Simulation summary

| compound | symmetry | functional | formation energy [eV per atom] | experiment |
|---|---|---|---|---|
| TiO2 | Cmcm, No. 63 | r2SCAN | -3.32 | TiO2 (phase not stated): formation enthalpy -218 kcal/mol (298 K) |
| BaZnSe2 | I-42d, No. 122 | r2SCAN | -1.52 | - |
| Be2GeTe4 | I-42m, No. 121 | r2SCAN+rVV10 | -0.26 | - |
| K2W2O7 | P2_1/c, No. 14 | r2SCAN | -2.40 | - |
| BaBeTe2 | I-42d, No. 122 | HSE06+D3 | -1.16 | - |
| Hf3ZrO8 | P-1 | r2SCAN | -3.82 | - |
| Ti3Cu4Sn4 | I-42m | r2SCAN | -0.16 | - |
| Ta2NbCdP2S2 | Pmn21 | r2SCAN | -0.99 | - |
| V3O4 | I4_1md, No. 109 | r2SCAN+U | -2.41 | - |
| MgHf3Zn2Al18 | Pmm2, No. 25 | r2SCAN | -0.19 | - |
| Ca8Sn2Te9 | R-3m, No. 166 | r2SCAN | -1.61 | - |
| AlI3 | P2_1/c, No. 14 | r2SCAN+rVV10 | -0.73 | formation enthalpy -313.8 kJ/mol (298 K) |